According to PBEsol, ordered Zr0.5Ti2.5N4 (Cmmm, no. 65) has a D(E) averaged from about 0.4 eV below to about 0.4 eV above EF of 0.336 states/eV per atom.

At the MVS level, TaLiO2 (P3m1, no. 156) (ordered, space group P3m1, 38% unlike pairs) shows a D(E) averaged from about 0.4 eV below to about 0.4 eV above EF of 0.251 states/eV per atom.